DFT results

crystal, symmetry, system, theory, remark, result
rhombohedral Sb2Te3, #166, "vacant tellurium site (Vac_{Te}), 6c site at fractional coordinates (0, 0, 0.21), growth optimized for forming this defect", r2SCAN+rVV10 with HSE06 band edges, further charges may be stable, formation energy with Fermi level in mid gap 1.22 eV
La2Si3O9, C2/m, "(11-2) surface, ending in O over O and 2 O", DFT-r2SCAN, -, calculated gap at face 4.64 eV
CrTaS4, P2/m, -, r2SCAN+rVV10, -, states at Fermi level with spin-orbit coupling 0.04 per eV per atom; cohesive energy with spin-orbit coupling 5.05 eV/atom
NaSrBO3, #14, "(100) slab, terminated by O over O and NaSrB, from the bulk band edges", DFT-HSE06, -, ionization potential 6.43 eV
ordered Sr0.25Ca0.75Mg2, #160, "(0001) slab, terminated by 3 Mg over Ca, Mg, Ca, 3 Mg and Ca and, on the other side, terminated by Sr over Mg", DFT-r2SCAN, -, mean surface energy 0.69 J/m²; mean tensile surface stress averaged over directions 0.5 N/m
PrNi5, #191, "(10-10) slab, terminated by PrNi over Ni", DFT-r2SCAN, -, work function 3.28 eV
α-quartz GeO2, -, "nitrogen diffusing interstitially, charge state -1", DFT-HSE06, -, migration barrier (in all three dimensions) 1.88 eV
Y5HfN6, C2/m, "(131) surface, ending in N over Y5HfN4", DFT-r2SCAN, -, outer atoms move out from slab middle (N) -0.13 Å
Ca2CrN3, P-1, "(010) surface, ending in Ca over N, from the bulk band edges", DFT-r2SCAN, "The ionisation energy lies outside the usual range, so it may be wrong", electron affinity 0.71 eV
orthorhombic MgSiN2, #33, "(100) slab, terminated by N over MgSi, N and N, from the bulk band edges", DFT-HSE06, -, ionization potential 6.20 eV
ordered Hf0.5Ti0.5O2, #88, "vacant hafnium site (Vac_{Hf}), Δμ at the growth limit of lowest defect ΔH_f", r2SCAN with HSE06 band edges, -, formation energy with Fermi level in mid gap 2.79 eV
perovskite BaSnO3, -, "(110) slab, terminated by half a layer of O over BaSnO", DFT-r2SCAN, -, filled surface states above valence top 0.42 eV; tensile surface stress averaged over directions 0.0 N/m
Sr3AlAs3, #64, cobalt atom occupying an aluminum lattice site (Co_{Al}), r2SCAN+rVV10 with HSE06 band edges, -, emission width at 300 K (electron capture at charge 0) 0.28 eV
ordered Sn0.25Ge0.5Si0.25, #122, "neutral vacant germanium site (Vac_{Ge}), germanium-rich environment", DFT-r2SCAN, -, formation energy 2.98 eV
MoSeS, #164, "(0001) slab, terminated by Se over Mo", r2SCAN+rVV10, -, cleavage energy 22.3 meV/Å²; tensile surface stress averaged over directions 0.1 N/m
C3H8Cl5N2NaO2Os, #2, "(100) slab, terminated by Cl (out of H2ClO) over H2O (out of H2ClO) and Cl", r2SCAN+rVV10, -, moment within spheres of topmost atoms (Os) 1.02 μB